Sr₂Au₆In in P3̄m1, no. 164; r²SCAN; mean ε2 over 800–2500 nm (interband only, no Drude term) 39
Y₁₂Fe₆Ga in Im3̄, no. 204; r²SCAN; saturation magnetization 0.22 T; spin polarization at E_F -12 %